First-principles data

When ordered Si<sub>0.5</sub>Sn<sub>0.5</sub> [P-4m2] is calculated with DFT-PBEsol, the second-order elastic constant C<sub>33</sub> is 96.92 GPa, the second-order elastic constant C<sub>44</sub> is 42.39 GPa, the ν (Hill average) is 0.264, the Vickers hardness H<sub>V</sub> from an empirical formula is 5.184 GPa, the longitudinal sound velocity v<sub>l</sub> (polycrystalline) is 4.843 km s⁻¹ and the speed of sound (shear waves, polycrystal) is 2.741 km s⁻¹.
When C<sub>18</sub>H<sub>4</sub>Cl<sub>4</sub>As<sub>4</sub>S<sub>4</sub> [P-1] is calculated with SCAN+rVV10, the V/N is 15.7 A^3/atom.
When CoCu<sub>6</sub> [Fmmm] is calculated with DFT-PBEsol, the net spin moment is 0.22 μ_B/atom.
When CoPt<sub>2</sub> [I4/mmm] (+2% biaxial strain in the (001) plane) is calculated with DFT-PBEsol, the DOS near E<sub>F</sub> (about ±0.2 eV) is 0.980 states/eV per atom, the average Fermi velocity is 4.059 10⁵ m/s, the spin polarization near the Fermi level is -49.81 %, the maximum site-projected spin moment is 1.958 μB and the mean in-plane normal stress in the tension-positive convention is 6.798 GPa.
When La<sub>2</sub>CdPtO<sub>6</sub> [R-3] (+2.4% uniaxial strain along [1-100]) is calculated with hybrid DFT (HSE06), the c-axis lattice parameter is 13.55 Å, the calculated density is 8.190 g cm⁻³, the mean nearest-neighbour distance is 2.106 Å, the shortest bond length from La to its first coordination sphere is 2.353 Å, the longest La bond length in the first coordination shell is 2.706 Å and the avg. transverse strain ε<sub>T</sub> is -0.906 %.
When Ca<sub>3</sub>LaRh<sub>4</sub>Sn<sub>8</sub> [Cm] (at 3 GPa) is calculated with hybrid DFT (HSE06), the V/N is 21.6 A^3/atom.
When ordered CuIn<sub>0.5</sub>Al<sub>0.5</sub>O<sub>2</sub> [P2/m] (at 4.5 GPa) is calculated with DFT-PBEsol, the lowest ω<sub>opt</sub>(Γ) (< 0 if imaginary) is 54.41 1/cm.
When sulphur [P2<sub>1</sub>/c] (+2% biaxial strain in the (010) plane, other dimensions held) is calculated with r²SCAN+D3(BJ), the mean nearest-neighbour distance is 2.002 Å, the shortest bond length from S to its first coordination sphere is 1.973 Å and the longest S bond length in the first coordination shell is 2.204 Å.